DFT results

## monoclinic BaSb₂As in #12
r2SCAN+rVV10 results
modulus of rigidity (G): 20.5 GPa
Young's modulus: 51.4 GPa
Poisson's ratio: 0.26
density: 5.80 g/cc
incompressibility K: 34.9 GPa
universal anisotropic index: 0.37